Computed values

Q: What does DFT-r2SCAN give for amorphous Hf0.8La0.2O1.9/Si3Ge (remark: a learned potential made the glass; this method failed its lab check)?
A: The insulator density is 8.178 g/cm³ and the insulator's optical permittivity is 4.008.

Task: estimate the DFT-r2SCAN result for amorphous B2Ba2O5/GaN (remark: a learned potential made the glass).
Answer: insulator density 4.047 g/cm³ and insulator's optical permittivity 2.710